First-principles data

* monoclinic Zr2IrP (zirconium iridium phosphide) [P21/m, monoclinic], (010) face, d_slab = 3.8 Å: r2SCAN density of states within about 0.2 eV of the Fermi level 0.748 states/eV per atom